First-principles data

PdPtFe₂ (space group P4/mmm, No. 123) / r2SCAN+rVV10 (remark: doubtful: it includes the strain energy of another functional's geometry) / formation energy per atom -0.24 eV/atom
Mo3Rh5 (space group Amm2) / r²SCAN / formation energy per atom -0.22 eV/atom